First-principles data

formula & symmetry & case & theory & remark & magnetization M [Bohr magnetons per atom] \\
\hline
NiNb & No. 123 & with the lattice vectors of NbPt & PBEsol & - & 0.00 \\
CuNi$_{2}$Fe & No. 123 & - & r2SCAN & - & 1.00 \\
Mn$_{2}$OSe & No. 122 & - & r2SCAN & not the ground state & 2.50 \\
BiOsBa$_{2}$O$_{6}$ & No. 148 & uniaxial [1$\bar{1}$00] strain of +0.75% & SOGGA & not the ground state & 0.30 \\
VO$_{2}$ & No. 186 & - & HSE12s & - & 0.33 \\
Cr$_{2}$Nb & No. 227 & with the lattice vectors of VCr$_{2}$ & r2SCAN & - & 0.00 \\
ordered Zr$_{0.5}$Ti$_{0.5}$Zn$_{2}$ & No. 216 & - & WC & - & 0.33 \\
CuCl3 & C2/m & - & rVV10 & - & 0.00 \\